Calculated properties

According to hybrid DFT (HSE06), an O vacancy near the interface of amorphous ZrO2 on amorphous Al2O3 (4.2 Å into the amorphous ZrO2 from interface 1, at a site bonded to 3 Zr) (remark: one site in one model; a nearby site is lower; a lower state of another sort isn't counted; a lower structure may be missing; this method missed its lab check) has a spacing of the (q/q−1) and (q+1/q) charge transition levels, U_eff = ε(q/q−1) − ε(q+1/q), at q = +1 of 0.09 eV.

According to rev-vdW-DF2, the elementary step Rh(cyclo[C(CHCH3)CHCHCHCH])(CHD)* → Rh(CHD)* + cyclo[C(CHCH3)CHCHCHCH]* over Rh(111) (chd: 1,3-cyclohexadiene) (remark: this method puts whole depositions too far uphill) has a reaction energy relative to isolated adsorbed species, without coadsorbate interactions of -0.38 eV.

At the ωB97M-V//r2SCAN+rVV10 level, the reaction Si(nPr)(OMe)3 → Si(nPr)(OMe)2* + OMe* (with further changes of bonds; Si(nPr)(OMe)3 = trimethoxy(propyl)silane) on amorphous HfO2 with 6.7 OH per nm² (1.19 nm² cell) (remark: not checked against measurements; one patch of a glass that a learned potential made; other bonds change too) shows a final-state energy with products adsorbed, relative to reactants at infinite separation of -1.96 eV.

At the hybrid DFT (HSE06) level, wurtzite-type Al0.75Sc0.25N substituted with magnesium on 6.25% of the cation sites and compensating nitrogen vacancies on 2.08% of the nitrogen sites (fully relaxed Al33Sc12Mg3N47 supercell, one special quasi-random structure) shows an ε⊥^S (static, E ⊥ c) of 8.98 and a κ33 (static, fixed strain) of 12.60.

At the DFT (r2SCAN) level, a Ga atom (bonded to 4 O; 2.90 Å from the defect) at interstitial H (charge +1; as a hydroxyl; nearest metals Ga at 2.4 Å, Zn at 2.5 Å, Zn at 2.6 Å, Zn at 2.8 Å and Ga at 2.9 Å) in amorphous In-Ga-Zn-O (In:Ga:Zn = 1:1:2) (remark: such values missed their lab check; a learned potential made the glass) shows a C_Q(⁷¹Ga) of 16.6 MHz and a η (EFG) of 0.26.

According to LAK on r2SCAN geometries, an O atom (of a hydroxyl; neighbours Zn at 2.09 Å (which has 5 O), In at 2.18 Å (6 O), In at 2.34 Å (6 O); H at 0.994 Å; 0.99 Å from the defect) at interstitial H (charge +1; as a hydroxyl; nearest metals Zn at 2.3 Å, In at 2.6 Å, In at 2.6 Å, Zn at 2.6 Å and In at 3.0 Å) in amorphous In-Ga-Zn-O (In:Ga:Zn = 4:2:3) (remark: such values missed their lab check; a learned potential made the glass; the structure isn't a minimum in HSE06; includes a lasting rearrangement of the glass) has a C_Q(¹⁷O) of -4.98 MHz and a η (EFG) of 0.22.

At the DFT (r2SCAN) level, an O atom (bonded to 1 In and 2 Zn; 2.24 Å from the defect) at interstitial H (charge -1; as a hydroxyl; nearest metals Ga at 2.3 Å, Zn at 2.4 Å, In at 2.6 Å, Zn at 2.9 Å and In at 3.0 Å) in InGaZnO4 (amorphous, low density, 4.75 g/cm³) (remark: not checked against measurements; a learned potential made the glass; metals trap two of the electrons, and in HSE06 such forms are almost never as stable as charge +1; without the cell's charged background, about 0.2 eV higher per unit of positive charge; with the core hole its sign may differ) shows an initial-state contribution to the O 1s binding energy shift from the average over O atoms in the defect-free film of -0.39 eV and an initial-state O 1s core-level binding energy shift relative to the same atom in the defect-free structure of -0.40 eV.

At the transition-state theory on optB88-vdW//r2SCAN+rVV10 level, tetrakis(tert-butoxo)hafnium adsorbed on a full inhibitor layer of 3-hexyne (bound by hexyne → C6H9* + ½ H2; 2.7 per nm²) on clean Cu(111) (lateral cell area 1.48 nm², under 10 Pa of gas) (remark: not checked against measurements; the inhibitors move aside, over an unknown barrier; with estimated vibrations) shows a log10 of the equilibrium fractional coverage by the intact molecule at 250 °C, ignoring reactions of -4.6.